## orthorhombic SnO (Pnma), two-dimensional structure, 2 layers
HSE results
electron affinity (EA): 2.79 eV
lab value: SnO (P4/nmm): electron affinity 3.8 eV (printed film about 4 nm thick, UPS)